Q: What does DFT-LDA give for a bilayer of GaSe-type In2SeTe (Te-In-In-Se from the bottom) on GaSe-type In2SeTe (Se-In-In-Te from the bottom) sliding from AbbA BaaB to AbbA CbbC stacking (sites lettered from the bottom, anions in capitals) (remark: not checked against measurements)?
A: The lattice constant (fixed at the lone layer's) is 4.097 Å, the sliding barrier (out of AbbA BaaB stacking) is 28.71 meV per unit cell, the sliding barrier per area (out of AbbA BaaB stacking) is 1.976 meV/Å², the sliding barrier (out of AbbA CbbC stacking) is 19.79 meV per unit cell and the peak interlayer shear stress (out of AbbA BaaB stacking) is 375 MPa.